[r²SCAN with spin-orbit coupling] NaSbSe2 in R-3m: spin splitting at the valence edge in r2SCAN = 0.000 meV, Rashba coefficient of the valence edge in r2SCAN = 0.00 eV Å, spin splitting at the conduction edge in r2SCAN = 0.000 meV, Rashba coefficient of the conduction edge in r2SCAN = 0.00 eV Å, valley splitting of the valence edge in r2SCAN = 0.000 meV